First-principles data

We ran LDA on r²SCAN geometries on slip by 1/2[1-10] on (111) in SiC in F-43m (in the shuffle set, with 2×10²⁰ free holes per cm³) (remark: not checked against measurements) and found that its unstable SFE with both in-plane and out-of-plane relaxation is 3435 mJ/m². We ran r²SCAN on slip by 1/3[11-20] on (0001) in TiSi2 in P6222 (between atomic planes 2.19 Å apart) (remark: not checked against measurements) and found that its unstable SFE with both in-plane and out-of-plane relaxation is 1327 mJ/m² and its fractional slip displacement at the energy maximum, with lateral as well as normal relaxation is 0.28.